Calculated properties

At the r²SCAN level, Ca3ScAl8 (P-4m2) shows a mass that the first step takes up as F2 of 5.0 %.